HSE06 gives Mg3Zn3S5Se (P1) (+1.2% uniaxial strain along [100]) a volume of 21.9 Å³ per atom.

PET-OMAD-S (machine-learned potential) gives AgSnTlS₃ (Cmcm, No. 63) (ε_biax = -1.6% in the (001) plane) a volume of 22.2 Å³ per atom.

HSE06 gives CuGa₂PS₂ (I4̄m2, No. 119) (uniaxially strained by +1.5% along [001]) a volume of 19.6 Å³ per atom.

rev-vdW-DF2 predicts that VCdI4 (C2/m) has a volume of 33.9 Å³ per atom.

EAM (force field) predicts that Co₂Pt₂NiAl (C2/m, No. 12) (uniaxially strained by -3% along [001]) has a volume of 12.8 Å³ per atom.

PBEsol+D3(BJ) predicts that GaAl₄N₅ (I4̄, No. 82) has a volume of 10.5 Å³ per atom.

PET-OMat-S (machine-learned potential) predicts that Ti₄Se₃S (C2, No. 5) has a volume of 16.7 Å³ per atom.

PBEsol predicts that Sc₂TlInSe₄ (P2/m, No. 10) has a volume of 24.7 Å³ per atom.